Rb4SeS4 [P-43m] by DFT (PBE) → lattice parameter a 6.824 Å, crystallographic density D_x 2.869 g/cm^3, mean nearest-neighbour (NN) spacing 2.835 Å, shortest center-to-vertex distance in the Se coordination polyhedron 2.433 Å, longest Se bond length in the first coordination shell 2.433 Å
rhombohedral lithium niobate [R3c] by r2SCAN meta-GGA (remark: doubtful) → m_e* 1.12 mₑ
chalcopyrite zinc silicon arsenide by HSE06@PBE → theoretical energy band gap 1.76 eV [experiment: band gap 1.74 eV]
hexagonal molybdenum phosphide, biaxially strained by -0.5% in the (0001) plane by DFT (PBEsol) → density of electronic states g(E) within roughly 0.2 eV on either side of the Fermi level 0.373 states/eV per atom, average v_F 6.460 10⁵ m/s, strain energy 0.937 meV/atom, half-trace of the in-plane stress tensor (compression negative) -2.025 GPa
cadmium magnesium tin oxide (Cd3MgSn2O8) [Pm] by SevenNet-l3i5 (machine-learned potential) → V/N 12.8 Å³/atom
tin carbide (Sn2C) [Imma] by PET-OMAD-S (machine-learned potential) → V/N 20.3 Å³/atom
cobalt nickel rhodium sulfide (CoNiRh4S8) [F-43m] by DFT (PBE) → density of electronic states g(E) within roughly 0.4 eV on either side of the Fermi level 0.614 states/eV per atom, DOS spin polarization near E_F -0.55 %, largest single-site spin moment (m_max) 0.857 Bohr magnetons
Al3N2Sb [P3m1] by DFT (PBE) → density of electronic states g(E) within roughly 0.2 eV on either side of the Fermi level 0.202 states/eV per atom, polarization-averaged intraband plasma energy 5.484 eV, Drude ħω_p (ab-plane component) 6.686 eV, product of resistivity and electron mean free path, averaged over directions 20.15 10⁻¹⁶ Ω m², (ρλ)_ab 14.06 10⁻¹⁶ Ω m²